Calculated properties

We ran HSE06 on luzonite-type InGa3N4 (remark: doubtful: it includes the strain energy of another functional's geometry) and found that its enthalpy of mixing ΔH_mix from the F-43m end members GaN and InN is 44.83 meV per atom.